Computed values

When tin-site bismuth in Pd5Sn2 (C2/c) (1 in 8) is calculated with r2SCAN+SOC (remark: doubtful: it includes the strain energy of another functional's geometry), the substitution energy is 1.1 eV.

When CaLaPd4Ge2 (P-6m2) is calculated with HSE06 (remark: doubtful: it includes the strain energy of another functional's geometry), the formation energy is -0.9 eV/atom.

We ran TASK on molybdenum-site silver in TiV2Mo (F-43m) (25% Ag) and found that its density of states within about 0.4 eV of the Fermi level is 1.229 states/eV per atom.

We ran r2SCAN on yttrium-site hafnium in cubic Laves phase YCo2 (Fd-3m) (1 in 8) and found that its density of states within about 0.4 eV of the Fermi level is 0.812 states/eV per atom, its spin polarisation near the Fermi level is -51.20 %, its net spin moment of the cell is 15.75 μB and its largest spin moment on one atom is 1.387 μB.

When the neutral boron self-interstitial in MgRh3B (Amm2) (30-atom cell) is calculated with MS-PBEl, the density of states within about 0.4 eV of the Fermi level is 0.569 states/eV per atom.

When a neutral Sb interstitial in Ga5As4Sb (I-4) (40-atom cell, from the pure elements) is calculated with r2SCAN+D4 (remark: doubtful: it includes the strain energy of another functional's geometry), the formation energy is 4.1 eV.

When B-Nb2O5 is calculated with TPSSh, the theoretical widest gap near the Fermi level is 3.635 eV and the theoretical gap between filled and empty levels is 3.635 eV. Experimentally, Nb2O5 (phase not stated) has a band gap of 3.4 eV (n-type).

We ran GFN1-xTB (tight binding) on Al6SbPAs4 (Cm) and found that its bulk modulus is 69 GPa.

We ran HSE06 on a neutral silicon-on-selenium antisite in a sheet of Si2Se (24-atom cell, Se-rich) and found that its formation energy is 2.6 eV.

We ran r2SCAN on Ti5Co6Zn (Immm) and found that its longitudinal speed of sound in a polycrystal is 6.413 km/s, its transverse speed of sound in a polycrystal is 3.661 km/s and its elastic Debye temperature is 515.7 K.

We ran MS0 on a two-dimensional (2D) nanosheet of ZrS2I2 (P-1) (3 layers) and found that its electron affinity is 4.5 eV.

We ran r2SCAN+D3(BJ) on niobium-site tin in NbS (P3m1) (1 in 18) and found that its density of states within about 0.4 eV of the Fermi level is 0.588 states/eV per atom.

We ran AM05 on the Na3NbSe4(001) surface (I-43m) (18.4 Å film) (remark: doubtful: it includes the strain energy of another functional's geometry) and found that its surface energy is 0.2 J/m2.

When MoPt6Pd (P4/mmm) is calculated with LDA, the density of states within about 0.4 eV of the Fermi level is 1.043 states/eV per atom.

We ran HSE06 on the Pb6S5Te(100) surface (C2/m) (10.4 Å film) and found that its mean distance to the nearest neighbour is 2.788 Å, its distance between the film's outermost nuclei is 9.720 Å and its shortest distance between two atoms is 2.593 Å.

We ran rVV10 on a sheet of Li2PtBr6 (P-31m) (3 layers) and found that its ionization potential is 6.9 eV.